Simulation summary

PET-OMat-S (machine-learned potential) run on F₂TaTe (P4/mmm), antimony on the tellurium site, substituted fraction x = 1/8 finished: substitution energy E_sub = 0.88 eV